DFT results

* 3C-silicon carbide, Ag at the Si position, 3C polytype, charge +1, spin 1, about C3v symmetry, nucleus: C with 4 Si at 1.88 to 1.89 Å, 2.91 Å from the atom with the most spin, mean of 6 alike: r2SCAN on HSE06 geometries ∫(ρ↑ − ρ↓) dV over the atom's Voronoi cell 0.042 electrons
* ferroelectric orthorhombic hafnium oxide, Ta at the Hf position, charge 0, spin 1/2, about C1 symmetry, nucleus: Hf with 7 O at 2.04 to 2.25 Å, 3.52 Å from the atom with the most spin: PBEsol on HSE06 geometries (remark: the electron may be partly the host's own) ∫(ρ↑ − ρ↓) dV over the atom's Voronoi cell 0.005 electrons